Calculated properties

HSE run on ZnSe, zinc-site zirconium (remark: less sure for a partly filled d or f shell; the host's gap may be too narrow) finished: transition level above valence band (+2/+1) = 1.30 eV, transition level below conduction band (+2/+1) = 1.12 eV, transition level above valence band (+1/0) = 2.22 eV, transition level below conduction band (+1/0) = 0.20 eV
LAK on r2SCAN geometries run on amorphous In-Ga-Zn oxide (In:Ga:Zn = 1:3:6), O atom (bonded to 1 In, 1 Ga and 1 Zn at 1.80 to 2.06 Å), defect-free, quenched sample 3 (remark: such values missed their lab check; a learned potential made the glass) finished: quadrupole coupling C_Q of ¹⁷O = 3.90 MHz
HSE run on MgO, magnesium-site hafnium, in its lowest form at each charge (remark: the supercell may bias an open shell's anisotropy; not checked against measurements) finished: slope of the formation energy with tensile biaxial strain in the (001) plane (charge 0, minimum over orientations) = -152 meV/%, slope of the formation energy with tensile biaxial strain in the (001) plane (charge 0, maximum over orientations) = -111 meV/%, slope of the formation energy with tensile strain under uniaxial stress along [110] (charge 0, minimum over orientations) = -104 meV/%, slope of the formation energy with tensile strain under uniaxial stress along [110] (charge 0, maximum over orientations) = -41 meV/%
HSE run on (O₂)_i in a-InGaO (In:Ga = 1:1), at a site beside a void where it rests at charge 0 as a triplet O2 molecule, with O bonded to no metal, and O bonded to In at 2.44 Å (remark: a learned potential made the glass; not checked against measurements, and a related check on crystals missed; one site in one model) finished: effective correlation energy U = 0.61 eV